amorphous SiO2 with 4.1 × 10¹⁴ F atoms/cm², etch step (*O)2SiF2 + CH3F(g) → (*O)SiF3 + *OCH3 (CH3F breaking the Si-O back bond; once the site has reacted with 1 HF), Si site, starting coordination 2 F (1.56, 1.57 Å) + 2 O (1.60, 1.60 Å), rupture of the 1.60 Å bond, lateral cell area 1.45 nm²
functional: RPBE//r2SCAN+rVV10
remark: not checked against measurements; one patch of a glass that a learned potential made; one site of one small amorphous model; the surface is metastable, as it has a lower form
E_ads = E(surface + reactant) − E(surface) − E(reactant): 0.17 eV
energy of reaction (infinitely separated reactants to product): 0.28 eV

chlorine-passivated Si(100)-2×1 surface with one chlorine atom on each dimer atom, etch step (*Si)2(*SiCl)SiCl + H2O(g) → (*Si)2SiCl(OH) + *SiHCl (H2O breaking the Si-Si dimer bond), 1.18 nm² supercell
functional: r2SCAN+rVV10
remark: not checked against measurements
E_ads = E(surface + reactant) − E(surface) − E(reactant): -0.39 eV

Ge(111) with a single hydrogen atom chemisorbed on each first-layer germanium atom, etch step (*Ge)3Ge(OH) + H2O(g) → (*Ge)2Ge(OH)2 + *GeH (H2O breaking the Ge-Ge back bond), 1.25 nm² supercell
functional: rev-vdW-DF2//r2SCAN+rVV10
remark: not checked against measurements
E_ads = E(surface + reactant) − E(surface) − E(reactant): -0.38 eV
energy of reaction (infinitely separated reactants to product): 0.68 eV